eta-AuSn4 (Ccce, #68) by DFT (r2SCAN) → density of states within about 0.2 eV of the Fermi level 0.404 states/eV per atom
TaW2 (Fmmm, #69) by DFT-PBEsol → density of states within about 0.2 eV of the Fermi level 0.442 states/eV per atom, mean Fermi velocity 7.942 10⁵ m/s
Mg3Cd(1 1 1) (Pm-3m, #221), slab thickness = 10.0 Å by DFT-PBE → density of states within about 0.2 eV of the Fermi level 0.457 states/eV per atom
Ta3Mo2(0 1 0) (Fmmm, #69), slab thickness = 6.9 Å by DFT-PBEsol → density of states within about 0.2 eV of the Fermi level 1.109 states/eV per atom